First-principles data

Crystal & Symmetry & Case & Method & Remark & Result \\
\hline
Pt2NiGe & Fmmm & r2SCAN structure, axes a < b < c & PBEsol & - & ballistic conductance per unit area across the (001) plane 0.146 ×10¹⁵ S/m²; ballistic conductance per unit area across the (100) plane 0.133 ×10¹⁵ S/m²; ballistic conductance per unit area across the (010) plane 0.161 ×10¹⁵ S/m²; ballistic conductance per unit area across the (110) plane 0.160 ×10¹⁵ S/m²; ballistic conductance per unit area across the (101) plane 0.151 ×10¹⁵ S/m²; ballistic conductance per unit area across the (011) plane 0.160 ×10¹⁵ S/m² \\
Ga₂InAu₂ & #194 & - & RPBE & not checked against measurements & ballistic conductance per unit area across the (0001) plane 0.530 ×10¹⁵ S/m²; ballistic conductance per unit area across the (101̄0) plane 0.648 ×10¹⁵ S/m²; ballistic conductance per unit area across the (112̄0) plane 0.662 ×10¹⁵ S/m²; ballistic conductance per unit area across the (101̄1) plane 0.646 ×10¹⁵ S/m²; average Sharvin conductance per unit area over all plane orientations 0.620 ×10¹⁵ S/m² \\
NiGa5 & I4/mcm & r2SCAN structure & r2SCAN & - & ballistic conductance per unit area across the (001) plane 0.549 ×10¹⁵ S/m²; ballistic conductance per unit area across the (100) plane 0.305 ×10¹⁵ S/m²; ballistic conductance per unit area across the (110) plane 0.282 ×10¹⁵ S/m²; ballistic conductance per unit area across the (101) plane 0.415 ×10¹⁵ S/m²; ballistic conductance per unit area across the (111) plane 0.377 ×10¹⁵ S/m² \\
Na2CdSn & P63/mmc & r2SCAN structure & HSE06 & its Fermi surface is small, so slight doping could change this greatly & ballistic conductance per unit area across the (0001) plane 0.00704 ×10¹⁵ S/m²; ballistic conductance per unit area across the (101̄0) plane 0.0189 ×10¹⁵ S/m²; ballistic conductance per unit area across the (112̄0) plane 0.0189 ×10¹⁵ S/m²; ballistic conductance per unit area across the (101̄1) plane 0.0178 ×10¹⁵ S/m² \\
fluorite-type cobalt disilicide & - & cell and coordinates from the r²SCAN meta-GGA & LAK & - & ballistic conductance per unit area across the (001) plane 0.780 ×10¹⁵ S/m²; ballistic conductance per unit area across the (110) plane 0.794 ×10¹⁵ S/m²; ballistic conductance per unit area across the (111) plane 0.819 ×10¹⁵ S/m² \\
FeB-type hafnium monosilicide & #62 & - & TASK & not checked against measurements & ballistic conductance per unit area across the (111) plane 0.236 ×10¹⁵ S/m²; average Sharvin conductance per unit area over all plane orientations 0.231 ×10¹⁵ S/m² \\
Ru₂YP₂ & #139 & cell and coordinates from the r²SCAN meta-GGA & LAK & - & ballistic conductance per unit area across the (001) plane 0.565 ×10¹⁵ S/m²; ballistic conductance per unit area across the (100) plane 0.409 ×10¹⁵ S/m²; ballistic conductance per unit area across the (110) plane 0.391 ×10¹⁵ S/m²; ballistic conductance per unit area across the (101) plane 0.441 ×10¹⁵ S/m²; ballistic conductance per unit area across the (111) plane 0.418 ×10¹⁵ S/m² \\
CaZn5 & P6/mmm & - & TASK & not checked against measurements & ballistic conductance per unit area across the (0001) plane 0.560 ×10¹⁵ S/m²; ballistic conductance per unit area across the (101̄0) plane 0.550 ×10¹⁵ S/m²; ballistic conductance per unit area across the (112̄0) plane 0.579 ×10¹⁵ S/m²; ballistic conductance per unit area across the (101̄1) plane 0.643 ×10¹⁵ S/m²; average Sharvin conductance per unit area over all plane orientations 0.614 ×10¹⁵ S/m² \\